First-principles data

ZrF2Cl⁺ + F dissociation pathway of isolated ZrF3Cl⁺; ωB97M-V//ωB97X-D3(BJ) (remark: not checked against measurements); dissociation energy at 0 K 2.67 eV
gas-phase dissociation GeMe2Cl⁺ → GeMeCl + CH3⁺; ωB97M-V//ωB97X-D3(BJ) (remark: not checked against measurements); dissociation energy at 0 K 4.50 eV
VBr⁻(g) → V⁻(g) + Br(g); ωB97M-V//ωB97X-D3(BJ) (remark: not checked against measurements; includes a large, rough spin-orbit shift; a ground state's spin is unsure); dissociation energy at 0 K 4.36 eV
the gas-phase dissociation InCl2(OtBu)⁻ → InCl(OtBu)⁻ + Cl; ωB97M-V//ωB97X-D3(BJ) (remark: not checked against measurements); dissociation energy at 0 K 2.85 eV
anion dissociation (AsH2(NCO)⁻ → AsH(NCO) + H⁻, gas phase); ωB97M-V//ωB97X-D3(BJ) (remark: not checked against measurements); dissociation energy at 0 K 2.83 eV
gas-phase dissociation Mo(tBu)F5⁺ (in loosely held pieces) → MoF5 + tBu⁺; ωB97M-V//ωB97X-D3(BJ) (remark: not checked against measurements); dissociation energy at 0 K 0.37 eV
gas-phase dissociation GeH(OMe)2⁻ → GeH(OMe) + OCH3⁻; ωB97M-V//ωB97X-D3(BJ) (remark: not checked against measurements); dissociation energy at 0 K 2.72 eV
the gas-phase dissociation IrO(OH)⁺ → IrO + OH⁺; ωB97M-V//ωB97X-D3(BJ) (remark: not checked against measurements; unsure, as CCSD(T) disagrees; a ground state's spin is unsure); dissociation energy at 0 K 7.68 eV
gas-phase dissociation SiMeI3⁻ → SiMeI2 + I⁻; ωB97M-V//ωB97X-D3(BJ) (remark: not checked against measurements); dissociation energy at 0 K 1.42 eV
SiH⁺ + F dissociation pathway of isolated SiHF⁺; ωB97M-V//ωB97X-D3(BJ) (remark: not checked against measurements); dissociation energy at 0 K 4.50 eV
loss of neutral NiPr2 from AlH2(NiPr2)⁻ to form AlH2⁻ in the gas phase; ωB97M-V//ωB97X-D3(BJ) (remark: not checked against measurements; the ion is at best metastable); dissociation energy at 0 K 2.81 eV
gas-phase dissociation tBuOH⁺ → tBu + OH⁺, parent molecule: tert-butanol; ωB97M-V//ωB97X-D3(BJ) (remark: not checked against measurements); dissociation energy at 0 K 7.41 eV